At the GW (G0W0@LDA) level, rock-salt CaO (space group Fm-3m) (+2.4% biaxial strain in the (001) plane) shows a calculated band gap of 6.04 eV. Experiment gives unstrained CaO (Fm-3m) a band gap of 7.0 eV.

At the PBEsol level, tetragonal intermetallic TiAgAl₂ (space group I4̄m2) shows a calculated band gap of 0.00 eV.